According to r²SCAN, the Ti₅CN₄ (011) surface (No. 71) (Ti termination above C and, on the other side, N termination above Ti, N, Ti, N, Ti and N) has a mean surface energy γ of 2.24 J m-2 and an average of the principal surface stresses (mean of both faces, tension positive) of 1.8 N/m. According to r2SCAN+rVV10, the BaAg₂SnTeSe₃ (01-1) surface (No. 1) (a half layer of Ba termination above Se) has a mean surface energy γ of 0.51 J m-2 and an average of the principal surface stresses (mean of both faces, tension positive) of 0.1 N/m. At the r²SCAN level, the Be₂Sn₂As₃P (11-1) surface (No. 5) (P termination above BeSn and, on the other side, As termination above Be) shows a mean surface energy γ of 0.88 J m-2, a bulk CBM minus lowest unoccupied surface-state energy of 0.45 eV and an average of the principal surface stresses (mean of both faces, tension positive) of 0.5 N/m. According to r²SCAN, the Nb₆MnRh (100) surface (No. 200) (a half layer of Nb termination above Nb₂Mn and, on the other side, a half layer of Nb termination above Nb₂Rh) has a mean surface energy γ of 2.56 J m-2 and an average of the principal surface stresses (mean of both faces, tension positive) of 2.3 N/m.